First-principles data

SnGe in Cm was studied in PET-MAD-S 1.6 (machine-learned potential) (remark: without LO-TO splitting), where its maximum zone-center phonon frequency (no LO-TO splitting) equals 240 cm^-1.